Computed values

When Zn3O2Se (space group P3) is calculated with r2SCAN+rVV10, the calculated least direct gap is 0.31 eV. When tetragonal Nb4V3Mn11 (space group P4/mmm) is calculated with DFT (PBEsol) (remark: the magnetic order is undecided), the net magnetic moment is 0.03 μB per atom. When cubic Nb3MnZn2C (space group Fd-3m) is calculated with DFT (PBEsol), the formation energy is -0.30 eV per atom. When orthorhombic WGaSi (space group Fdd2) is calculated with DFT (r2SCAN), the density is 10.94 g/cm³, the energy above competing phases is 118 meV/atom, the cohesive energy is 5.24 eV/atom and the states at Fermi level is 0.40 per eV per atom. When monoclinic Ca3TiOS4 (space group Cm) is calculated with DFT (r2SCAN), the volume is 20.6 Å³ per atom. When orthorhombic FeNi3Si2 (space group Pmc2_1) is calculated with DFT (r2SCAN), the largest atomic moment is 2.14 μB, the magnetisation is 0.00 T, the size of the spin polarisation at Fermi level is 0.00 % and the lead of parallel spins over the best other order is -54 meV per magnetic atom. When cubic LuCu7O12 (space group Im-3) is calculated with r2SCAN+U, the volume is 9.4 Å³ per atom. When BaMnSbSe4 (space group C2) is calculated with DFT (r2SCAN), the volume is 31.2 Å³ per atom. When tetragonal PdAu (space group I4_1/amd) is calculated with DFT (r2SCAN), the density is 15.57 g/cm³, the energy above competing phases is -11 meV/atom, the cohesive energy is 3.87 eV/atom and the states at Fermi level is 0.34 per eV per atom. We ran DFT (r2SCAN) on orthorhombic La2MoO5 (space group Pnma) and found that its net magnetic moment is 0.00 μB per atom. When rhombohedral Sr2CoRh3 (space group R-3m) is calculated with DFT (r2SCAN), the net magnetic moment is 0.00 μB per atom. We ran r2SCAN+rVV10 on trigonal BeNiHfS4 (space group P3m1) and found that its formation energy is -1.24 eV per atom. We ran DFT (r2SCAN) on Al2CrTe4 (space group P-3m1) and found that its volume is 31.0 Å³ per atom. When Ti2Zn5Sn (space group Pbam) is calculated with the learned potential PET-MAD, at its own relaxed structure and not DFT's, the volume in a learned potential, at its own relaxed structure is 15.63 Å³ per atom, the formation energy in a learned potential, at its own relaxed structures is -0.256 eV per atom and the energy above rivals in a learned potential, at its own relaxed structures is -16 meV per atom. We ran r2SCAN+U on orthorhombic Mg5MnV2O8 (space group I2_12_12_1) and found that its angle from collinear of the spiral's nearest spins that turn is 75 °. When orthorhombic Co2Sn2Ge (space group Cmcm) is calculated with DFT (r2SCAN) (remark: the magnetic order is undecided), the largest atomic moment is 0.67 μB, the magnetisation is 0.00 T, the size of the spin polarisation at Fermi level is 0.00 % and the lead of parallel spins over the best other order is -1 meV per magnetic atom. When the (211) surface of K4TlAgS4 (space group I222) is calculated with DFT (r2SCAN), the surface energy is 0.30 J/m². When FePO4 (space group Pbca) is calculated with r2SCAN+U, the net magnetic moment is 0.00 μB per atom. When the (10-14) surface of rhombohedral Ti2W3C3 (space group R-3m) is calculated with DFT (r2SCAN), the work function is 4.13 eV. We ran hybrid DFT (HSE06) on Ca2MgZnAs2Cl2 (space group P21/m) and found that its net magnetic moment is 0.00 μB per atom. When trigonal Na8ZnMn2O3F8 (space group P3m1) is calculated with hybrid DFT (HSE06), the calculated band gap is 1.97 eV. When hexagonal Hf5GaAs3 (space group P6_3/mcm) is calculated with DFT (r2SCAN), the formation energy is -0.81 eV per atom. We ran the RPA on the volume (on r2SCAN's orbitals) on monoclinic Mg4(BH4)(BO3)2F (space group P2) and found that its volume by the RPA is 13.46 Å³ per atom. When triclinic Hf2WO7 (space group P1) is calculated with r2SCAN+rVV10, the net magnetic moment is 0.00 μB per atom.